DFT results

GeSiW (space group I4mm), Sb atom occupying a Si lattice site, 1 in 9 by PBE → unit-cell parameter a 3.312 angstrom, c lattice constant 8.176 angstrom, average distance from the dopant site to its 10 nearest neighbors 2.769 angstrom, ΔV/V (per-atom volumes) 2.673 %